crystal & space group & case & method & remark & result \\
\hline
ZnSnO3 & R32 & Ag substituting for Zn, 25% Ag & DFT-PBE & - & total spin moment per cell 1 μ_B; highest spin moment of any atom 0.382 μ_B \\
ordered BiSbS$_{1.5}$Te$_{1.5}$ & - & substitutional lead impurity at the antimony site (6-fold site) in a sheet, substitution level 1/4 & WC & doubtful: the moment doesn't fit the electron count, so bands are partly filled on this k-mesh & total spin moment per cell 0.775 μ_B; highest spin moment of any atom 0.128 μ_B \\
tetragonal potassium tetrachloropalladate & P4/mmm & substitutional strontium impurity at the potassium site, biaxial ε$_{∥}$ = +0.75% on (001), doping level 1/8 & DFT (LDA) & doubtful & total spin moment per cell 0.307 μ_B; highest spin moment of any atom 0.040 μ_B \\
orthorhombic ordered AlTa$_{0.25}$Nb$_{0.75}$O$_{4}$ & Immm & substitutional germanium impurity at the aluminum site (site 1 of 2), substitution level 1/4 & mBJ & - & total spin moment per cell 1 μ_B; highest spin moment of any atom 0.455 μ_B \\
hexagonal barium iodide & P$\bar{6}$2m & substitutional selenium impurity at the iodine site (4-fold site), doped with 8.33% selenium & DFT-PBE & - & total spin moment per cell 1 μ_B \\
ferroelectric lithium tantalate & - & neutral tantalum antisite on the lithium site, calculated in a cell of 40 atoms & DFT (LDA) & doubtful: the moment doesn't fit the electron count, so bands are partly filled on this k-mesh & total spin moment per cell 1.836 μ_B; highest spin moment of any atom 0.619 μ_B \\
gallium antimonide & - & substitutional cadmium impurity at the gallium site, doped with 12.5% cadmium & DFT-r2SCAN & doubtful & total spin moment per cell 0.407 μ_B; highest spin moment of any atom 0.038 μ_B \\
CaZn3O4 & Amm2 & N substituting for O (next to 2 Ca and 2 Zn), 25% N & DFT (LDA) & - & total spin moment per cell 1 μ_B; highest spin moment of any atom 0.280 μ_B \\
monoclinic ordered ThNBr$_{0.5}$Cl$_{0.5}$ & P2$_{1}$/m & substitutional tellurium impurity at the bromine site, substitution level 1/4 & DFT-PBEsol & - & total spin moment per cell 0.913 μ_B; highest spin moment of any atom 0.276 μ_B \\
cubic calcium sulphide & F$\bar{4}$3m & substitutional phosphorus impurity at the sulfur site, substitution level 1/16 & DFT-r2SCAN & - & total spin moment per cell 1 μ_B; highest spin moment of any atom 0.527 μ_B \\
Al4As6GaIn & P2 & neutral vacant As site (next to 2 Al, 1 Ga and 1 In), 24 atoms per supercell & WC & doubtful & total spin moment per cell 0.333 μ_B; highest spin moment of any atom 0.029 μ_B \\
rhombohedral ZnGaPS & R3m & neutral gallium vacancy, calculated in a cell of 28 atoms & DFT-r2SCAN & - & total spin moment per cell 3.001 μ_B; highest spin moment of any atom 0.357 μ_B \\
TiSnS4 & P3m1 & V substituting for Ti, 1 in 4 & PBE+D3(BJ) & - & total spin moment per cell 1.002 μ_B; highest spin moment of any atom 0.984 μ_B \\
orthorhombic InAl$_{2}$P$_{3}$ & Pmm2 & neutral phosphorus vacancy (site 4 of 4), calculated in a cell of 24 atoms & LAK & doubtful & total spin moment per cell 0.497 μ_B; highest spin moment of any atom 0.033 μ_B \\
Al3GaO6 & Cm & Ge substituting for Al (site 3 of 3), 1 in 12 & r2SCAN+D3(BJ) & - & total spin moment per cell 1 μ_B; highest spin moment of any atom 0.168 μ_B \\
tetragonal zirconium dioxide & P4$_{2}$/nmc & substitutional niobium impurity at the zirconium site, substitution level 1/8 & DFT-PBE & - & total spin moment per cell 1 μ_B; highest spin moment of any atom 0.442 μ_B \\
rhombohedral ordered In$_{0.5}$AlGa$_{0.5}$O$_{3}$ & R3 & neutral indium vacancy, calculated in a cell of 40 atoms & r2SCAN+D4 & - & total spin moment per cell 3 μ_B; highest spin moment of any atom 0.611 μ_B \\
cubic cesium zirconium iodide & Fm$\bar{3}$m & substitutional tantalum impurity at the zirconium site, substitution level 1/4 & DFT-r2SCAN & - & total spin moment per cell 1.002 μ_B; highest spin moment of any atom 0.732 μ_B \\
B2AsSb & P-4m2 & neutral Sb vacancy, 32-atom cell & DFT-r2SCAN & - & total spin moment per cell 1 μ_B; highest spin moment of any atom 0.196 μ_B \\
orthorhombic hafnium germanate & Cmmm & substitutional nitrogen impurity at the oxygen site (next to 1 Ge and 2 Hf), doped with 6.25% nitrogen & DFT-PBEsol & - & total spin moment per cell 1 μ_B; highest spin moment of any atom 0.715 μ_B \\
orthorhombic ordered Hf$_{0.25}$Ti$_{0.75}$O$_{2}$ & Immm & substitutional bismuth impurity at the titanium site (site 2 of 2), substitution level 1/9 & DFT-r2SCAN & doubtful & total spin moment per cell 0.334 μ_B; highest spin moment of any atom 0.066 μ_B \\
rhombohedral LaYAl$_{2}$O$_{6}$ & R32 & neutral aluminum vacancy, calculated in a cell of 40 atoms & DFT-PBEsol & - & total spin moment per cell 3 μ_B; highest spin moment of any atom 0.327 μ_B \\
orthorhombic TlGeI$_{3}$ & Cmcm & neutral germanium antisite on the iodine site (site 2 of 2), calculated in a cell of 30 atoms & optB86b-vdW & - & total spin moment per cell 0.998 μ_B; highest spin moment of any atom 0.191 μ_B \\
monoclinic HgAlInS$_{2}$Se$_{2}$ & C2 & neutral indium vacancy, calculated in a cell of 35 atoms & DFT (LDA) & - & total spin moment per cell 1 μ_B; highest spin moment of any atom 0.443 μ_B \\
trigonal ordered WS$_{1.25}$Se$_{0.75}$ & P3m1 & neutral interstitial tungsten, calculated in a cell of 36 atoms & DFT-r2SCAN & doubtful: the moment doesn't fit the electron count, so bands are partly filled on this k-mesh & total spin moment per cell 0.512 μ_B; highest spin moment of any atom 0.119 μ_B \\
monoclinic TaNbO$_{5}$ & P2$_{1}$/m & substitutional molybdenum impurity at the tantalum site, substitution level 1/4 & vdW-DF2 & doubtful & total spin moment per cell 0.191 μ_B; highest spin moment of any atom 0.119 μ_B \\
InGa4AlN6 & Cm & C substituting for N (site 3 of 4), 1 in 18 & DFT-r2SCAN & - & total spin moment per cell 1 μ_B; highest spin moment of any atom 0.288 μ_B \\
orthorhombic SrSi$_{6}$N$_{8}$ & Imm2 & substitutional carbon impurity at the nitrogen site (site 1 of 3), doped with 6.25% carbon & DFT-PBEsol & - & total spin moment per cell 1 μ_B; highest spin moment of any atom 0.325 μ_B \\
zincblende aluminium phosphide & - & substitutional selenium impurity at the phosphorus site, substitution level 1/16 & PBE+D3 & doubtful & total spin moment per cell 0.075 μ_B; highest spin moment of any atom 0.001 μ_B \\
potassium chloride & - & neutral interstitial potassium, calculated in a cell of 32 atoms & B3LYP & doubtful & total spin moment per cell 0.995 μ_B \\
rhombohedral sodium yttrium sulfide & R$\bar{3}$m & substitutional cadmium impurity at the sodium site, doped with 25% cadmium & DFT (LDA) & doubtful & total spin moment per cell 0.121 μ_B; highest spin moment of any atom 0.031 μ_B \\
gamma-nickel(II) orthosilicate & - & substitutional gallium impurity at the silicon site, doped with 12.5% gallium & DFT-PBEsol & - & total spin moment per cell 31 μ_B; highest spin moment of any atom 1.545 μ_B \\